Task: estimate the RPBE result for an ultrathin sheet of Cr3Se4.
Answer: density of states within about 0.2 eV of the Fermi level 0.456 states/eV per atom, spin polarisation near the Fermi level 97.89 % and largest spin moment on one atom 3.548 μB

Q: What does r²SCAN give for Ca2MnNbO6 (#123)?
A: The density of states within about 0.2 eV of the Fermi level is 0.094 states/eV per atom, the spin polarisation near the Fermi level is 55.77 % and the largest spin moment on one atom is 3.607 μB.